amorphous InGaZnO4 of low density (4.75 g/cm³), Ga atom (bonded to 4 O at 1.80 to 1.92 Å), defect-free, quenched sample 1; r2SCAN (remark: such values missed their lab check; a learned potential made the glass); quadrupole interaction constant C_Q of the ⁷¹Ga nucleus -21.5 MHz; electric field gradient asymmetry parameter 0.38